Calculated properties

Task: estimate the DFT-r2SCAN result for TcVNaS<sub>3</sub> (No. 2).
Answer: formation energy -1.01 eV per atom

Q: What does r²SCAN+U+rVV10 give for CrMgCl<sub>4</sub> (No. 15)?
A: The formation energy is -1.74 eV per atom.

Q: What does DFT-r2SCAN give for Y2Cu5Ga5 (Pmmm)?
A: The formation energy is -0.36 eV per atom.

Task: estimate the DFT-r2SCAN result for PdIr<sub>2</sub>Fe<sub>3</sub> (No. 123).
Answer: formation energy -0.18 eV per atom

Task: estimate the DFT-r2SCAN result for AlCu<sub>3</sub>Pd<sub>4</sub> (No. 139).
Answer: formation energy -0.42 eV per atom

Task: estimate the DFT-r2SCAN result for AgPd<sub>2</sub>CoSc<sub>4</sub> (No. 166).
Answer: formation energy -0.58 eV per atom

Task: estimate the r²SCAN+rVV10 result for NpLa<sub>3</sub>K<sub>4</sub>Se<sub>8</sub> (No. 166).
Answer: formation energy -2.02 eV per atom

Task: estimate the r²SCAN+rVV10 result for Zn<sub>2</sub>AsAt (No. 122).
Answer: formation energy -0.30 eV per atom